Crystal, System, Method, Remark, Harmonic wavenumber [cm-1]
4H-silicon carbide, "Al_Si–C_Si complex, 4H polytype, charge -1, C1 symmetry, local vibrational mode: the 2nd highest of 3, in a phonon gap", PBEsol at r2SCAN's lattice, "its lab check passed, but had no case like this", 702